Simulation summary

crystal & symmetry & case & theory & result \\
\hline
eta-AuSn$_{4}$ & Ccce & (001) face, film 6.7 angstroms in thickness & PBE & avg. NN distance r$_{NN}$ 2.736 Å; vertical distance between the film's topmost and bottommost nuclei 4.899 Å; shortest interatomic contact 2.722 Å \\
orthorhombic TiRuSi & Pnma & (001) face, film 7.2 angstroms in thickness & PBE & electron work function 3.64 eV \\